First-principles data

We ran EAM (force field) on the (010) surface of MoPtPd [Imm2] (9.8 Å slab) and found that its γ_surf is 1.9 J m-2.